TaNiCuZn [F4̄3m]
functional: PBEsol
mean density of states in a window of roughly ±0.2 eV centred on EF: 0.390 states/eV per atom
⟨vF⟩: 3.639 10⁵ m/s
isotropic shear modulus μ (Hill approximation): 55.99 GPa
polycrystalline Young's modulus (Hill): 153.3 GPa
elastic modulus C11: 223.8 GPa
elastic modulus C12: 181.7 GPa

AgCu₇ [P4/mmm]
functional: PBEsol
mean density of states in a window of roughly ±0.2 eV centred on EF: 0.295 states/eV per atom
isotropic shear modulus μ (Hill approximation): 55.41 GPa
polycrystalline Young's modulus (Hill): 148.9 GPa
elastic modulus C11: 244.2 GPa
elastic modulus C12: 93.49 GPa
elastic modulus C13: 143.1 GPa

antiperovskite copper palladium nitride
functional: OFR2
atomic volume: 11.3 Å^3/atom

ZrPtIn [P6₃/mmc]
functional: HSE06
calculated VBM–CBM gap: 0.00 eV

ScHfRh2 [Fm-3m]
functional: PBEsol+DMFT
largest local d moment surviving at long times in the paramagnet: 0.065 μ_B
largest instantaneous d-electron local moment: 1.207 μ_B
m*/m_band: 1.065

hafnium monosulfide [I4₁md], biaxial ε∥ = -3%, (001) plane
functional: r²SCAN
lattice strain perpendicular to the (001) planes: 2.331 %

B₃AlP₃As [Amm2]
functional: r²SCAN
remark: without LO-TO splitting
highest phonon wavenumber at q = 0 (without LO–TO splitting): 711 cm^-1

M'-type lutetium orthotantalate
functional: HSE06+BSE
remark: doubtful
binding energy Eb of the lowest-energy direct exciton: 1.070 eV
photon energy of the first optically allowed exciton resonance: 5.270 eV
refractive index at 589 nm including excitonic effects: 2.188

Mg₂Cd₂Se₃S [Imm2]
functional: HSE06
density: 5.329 g cm⁻³
nearest-neighbor distance averaged over all atoms: 2.692 angstrom
unit-cell parameter a: 5.522 angstrom
unit-cell parameter b: 5.525 angstrom
lattice parameter c: 11.08 angstrom
mean interatomic distance between sulfur and its 6 nearest neighbouring atoms: 2.730 angstrom

Hf3ZrCN2 [I4mm]
functional: PBEsol
softest optical mode frequency at q = 0 (negative if unstable): 131.4 cm^-1
basal-plane ρe-ph at 300 K: 32.69 μΩ cm
phonon resistivity ρph parallel to c at T = 300 K: 30.36 μΩ cm
e-ph coupling constant: 0.625
300 K electron mean free path: 3.843 nm

LaAuPd₂ [R3m], cell parameters taken from LaAuCu₂
functional: HSE06
mean density of states in a window of roughly ±0.2 eV centred on EF: 0.393 states/eV per atom
⟨vF⟩: 5.226 10⁵ m/s

CsSrH₂F [P4/mmm]
functional: r2SCAN+D3(BJ)-ATM
softest optical mode frequency at q = 0 (negative if unstable): 47.49 cm^-1
direction-averaged optical dielectric constant: 2.759
directionally averaged long-wavelength refractive index: 1.661
extraordinary minus ordinary refractive index: -0.011

Cu2HgPbS4 [I-42m], at 4 GPa
functional: HSE06
remark: without LO-TO splitting
highest phonon wavenumber at q = 0 (without LO–TO splitting): 341 cm^-1

Zr₃Pt₂RuZn₃ [P6̄2m]
functional: PBEsol
bulk elastic modulus: 159 GPa

Ni₃Ga₂Al [P4/mmm]
functional: r2SCAN-L
atomic volume: 12.0 Å^3/atom

CdAlGaSe₂Te₂ [C2]
functional: OFR2
calculated minimum direct energy gap: 1.709 eV